Computed values

compound & case & method & remark & intrinsic-atomic-orbital (IAO) charge of O (ground state) [e] \\
\hline
all-amorphous Al2O3-on-InGaZn4O7 stack & O atom (bonded to 2 Al at 1.85 to 1.98 Å and 2 Zn at 2.03 to 2.05 Å; 2.2 Å from the defect's centre; 0.3 Å into the amorphous Al2O3 from the interface) at an O vacancy (charge +2; 0.1 Å into the amorphous Al2O3 from the interface) in a stack & HSE06 & one small model of the interface; includes a wider rearrangement of the stack & -1.07 \\
amorphous HfO2 on amorphous SiO2 & O atom (bonded to 2 Si at 1.59 to 1.64 Å with an angle of 124°; 2.7 Å from the defect's centre; 2.2 Å into the amorphous SiO2 from the interface) at an O vacancy with added 2 F (charge 0; 0.5 Å into the amorphous HfO2 from the interface) in a stack & HSE06 & one small model of the interface; includes a wider rearrangement of the stack & -0.91 \\
a-HfO2/1L-WSe2 heterostructure & O atom (bonded to 3 Hf at 2.03 to 2.24 Å; 2.1 Å from the defect's centre; 1.3 Å into the amorphous HfO2 from the interface) at an O vacancy (charge 0; 1.5 Å into the amorphous HfO2 from the interface) in a stack & HSE06 on HSE06+D3(BJ) geometries & one small model of the interface & -0.77 \\
(0001) GaN capped with Al2O3 & O atom (bonded to 3 Al at 1.79 to 1.85 Å; 2.5 Å from the defect's centre; 1.0 Å into the amorphous Al2O3 from the interface at the N face (000-1) of GaN) at an N vacancy (charge +3; 0.9 Å into the GaN from the interface at the N face (000-1) of GaN) in a stack & HSE06 & one small model of the interface; the glass has partly ordered & -0.88 \\
all-amorphous HfO2-on-In3GaZn2O8 stack & O atom (bonded to 1 H at 1.01 Å, 1 Zn at 1.99 Å and 2 In at 2.21 to 2.29 Å; bonded to the added H; 4.0 Å into the amorphous In3GaZn2O8 from the interface) at interstitial H (charge +1; 3.2 Å into the amorphous In3GaZn2O8 from the interface) in a stack & HSE06 & one small model of the interface & -0.87 \\
4H-SiC(0001) with an overlayer of Al2O3 & O atom (bonded to 3 Al at 1.74 to 1.92 Å; 2.2 Å from the defect's centre; 5.0 Å into the amorphous Al2O3 from the interface at the Si face (0001) of 4H-SiC) at an O vacancy (charge +2; 5.3 Å into the amorphous Al2O3 from the interface at the C face (000-1) of 4H-SiC) in a stack & HSE06 & one small model of the interface; includes a wider rearrangement of the stack & -0.89 \\
amorphous Al2O3 on amorphous InGaZnO4 & O atom (bonded to 1 Zn at 1.95 Å, 1 Ga at 1.97 Å and 1 In at 2.21 Å; 2.9 Å from the defect's centre; 5.4 Å into the amorphous InGaZnO4 from the interface) at interstitial O (charge -2; 6.4 Å into the amorphous InGaZnO4 from the interface) in a stack & HSE06 & one small model of the interface; includes a wider rearrangement of the stack & -1.04 \\
GaN capped with SiO2 on its polar surfaces & O atom (bonded to 1 Si at 1.59 Å and 1 Ga at 1.78 Å with an angle of 123°; 2.8 Å from the defect's centre; 1.5 Å into the amorphous SiO2 from the interface at the N face (000-1) of GaN) at an N dangling bond (backed by three Ga) with S in place of the N (charge 0; 0.4 Å into the GaN from the interface at the N face (000-1) of GaN) in a stack & HSE06 & one small model of the interface & -0.87 \\
amorphous ZrO2 on amorphous Al2O3 & O atom (bonded to 2 Zr at 1.97 to 2.00 Å with an angle of 142°; 5.4 Å from the defect's centre; 5.1 Å into the amorphous ZrO2 from the other interface) at an O vacancy (charge 0; 1.8 Å into the amorphous ZrO2 from the interface) in a stack & HSE06 & one small model of the interface & -0.76 \\
(110)Si/SiO2 structure & O atom (bonded to 2 Si at 1.62 to 1.64 Å with an angle of 135°; 3.7 Å from the defect's centre; 0.2 Å into the amorphous SiO2 from the interface) at interstitial H (charge +1; 1.7 Å into the Si from the interface) in a stack & HSE06 & one small model of the interface & -0.90 \\